Simulation summary

| formula | symmetry | system | theory | remark | surface energy γ [J/m^2] |
|---|---|---|---|---|---|
| triclinic VAsO5 | P1 | (001) facet | r2SCAN | may be polar | 0.60 |
| rhombohedral Zn2ScAlSeS4 | R3m | (0001) facet | r²SCAN+rVV10 | may be polar | 0.56 |
| monoclinic Fe3CrC2O4F12 | Cm | (112) facet | r²SCAN+rVV10 | may be polar | 0.66 |
| tetragonal AlVO4 | I-4 | (100) facet | r2SCAN | - | 0.82 |
| orthorhombic Ba2Mn2O5 | Ama2 | (011) facet | r2SCAN | may be polar | 1.03 |
| tetragonal K5AgO2S | P4/mmm | (101) facet | r²SCAN+rVV10 | - | 0.37 |
| cubic PtBe | P2_13 | (110) facet | r2SCAN | - | 1.84 |
| Mo3B | Cmcm | (021) surface | r2SCAN | - | 2.92 |